DFT results

Calculations on PtAu (space group P63/mmc) with DFT-HSE06 (remark: doubtful: it includes the strain energy of another functional's geometry) yield a total energy with respect to the CuPt structure type of 12.63 meV atom⁻¹.